{"formula": "Cd5HgS5Se", "sg": "#156", "xc": "PET-MAD-S 1.6 (machine-learned potential)", "C44 [GPa]": 12.61, "νH": 0.383, "speed of sound (longitudinal, polycrystalline) [km s⁻¹]": 3.827, "polycrystalline shear wave velocity [km s⁻¹]": 1.664, "elastic Debye temperature θD [K]": 188.8}
{"formula": "GeSSc", "sg": "#129", "xc": "MACE-MPA-0 (machine-learned potential)", "C44 [GPa]": 46.34, "νH": 0.213, "speed of sound (longitudinal, polycrystalline) [km s⁻¹]": 5.804, "polycrystalline shear wave velocity [km s⁻¹]": 3.505, "elastic Debye temperature θD [K]": 441.1}
{"formula": "BaCo2Zr", "sg": "#123", "xc": "MACE-MPA-0 (machine-learned potential)", "C44 [GPa]": 23.48, "νH": 0.292, "speed of sound (longitudinal, polycrystalline) [km s⁻¹]": 4.085, "polycrystalline shear wave velocity [km s⁻¹]": 2.215, "elastic Debye temperature θD [K]": 265.5}
{"formula": "BeCdZn2S4", "sg": "R3m", "xc": "MACE-MPA-0 (machine-learned potential)", "C44 [GPa]": 22.67, "νH": 0.319, "speed of sound (longitudinal, polycrystalline) [km s⁻¹]": 5.152, "polycrystalline shear wave velocity [km s⁻¹]": 2.655, "elastic Debye temperature θD [K]": 325.4}
{"formula": "Ca2MgNBi", "sg": "P4/mmm", "xc": "PET-OMat-S (machine-learned potential)", "C44 [GPa]": 56.52, "νH": 0.200, "speed of sound (longitudinal, polycrystalline) [km s⁻¹]": 4.813, "polycrystalline shear wave velocity [km s⁻¹]": 2.948, "elastic Debye temperature θD [K]": 347.4}
{"formula": "IrCu", "sg": "P4/nmm", "xc": "PET-OMAD-S (machine-learned potential)", "C44 [GPa]": 140.3, "νH": 0.273, "speed of sound (longitudinal, polycrystalline) [km s⁻¹]": 4.991, "polycrystalline shear wave velocity [km s⁻¹]": 2.790, "elastic Debye temperature θD [K]": 394.5}
{"formula": "Pd2Ni", "sg": "I4/mmm", "xc": "SevenNet-l3i5 (machine-learned potential)", "remark": "doubtful: it relaxed to a cell whose proportions differ from the given one's by over 8%", "C44 [GPa]": 117.5, "νH": 0.349, "speed of sound (longitudinal, polycrystalline) [km s⁻¹]": 5.011, "polycrystalline shear wave velocity [km s⁻¹]": 2.413, "elastic Debye temperature θD [K]": 335.6}
{"formula": "Hf4ZnCu", "sg": "P4/mmm", "xc": "SevenNet-0 (machine-learned potential)", "C44 [GPa]": 19.64, "νH": 0.422, "speed of sound (longitudinal, polycrystalline) [km s⁻¹]": 3.270, "polycrystalline shear wave velocity [km s⁻¹]": 1.200, "elastic Debye temperature θD [K]": 151.2}
{"formula": "CuIn3P2Se2", "sg": "#115", "xc": "MACE-MPA-0 (machine-learned potential)", "C44 [GPa]": 31.96, "νH": 0.325, "speed of sound (longitudinal, polycrystalline) [km s⁻¹]": 4.121, "polycrystalline shear wave velocity [km s⁻¹]": 2.100, "elastic Debye temperature θD [K]": 236.3}
{"formula": "HgMg2S6Zn3", "sg": "#156", "xc": "PET-OMat-S (machine-learned potential)", "C44 [GPa]": 20.38, "νH": 0.323, "speed of sound (longitudinal, polycrystalline) [km s⁻¹]": 4.774, "polycrystalline shear wave velocity [km s⁻¹]": 2.441, "elastic Debye temperature θD [K]": 289.6}
{"formula": "As2CdLi2Mg", "sg": "#115", "xc": "PET-MAD-S 1.6+D3(BJ) (machine-learned potential)", "C44 [GPa]": 41.52, "νH": 0.208, "speed of sound (longitudinal, polycrystalline) [km s⁻¹]": 4.988, "polycrystalline shear wave velocity [km s⁻¹]": 3.028, "elastic Debye temperature θD [K]": 369.9}
{"formula": "Cd3SSeTe", "sg": "#156", "xc": "GGA-PBEsol", "C44 [GPa]": 12.70, "νH": 0.363, "speed of sound (longitudinal, polycrystalline) [km s⁻¹]": 3.540, "polycrystalline shear wave velocity [km s⁻¹]": 1.640, "elastic Debye temperature θD [K]": 179.3}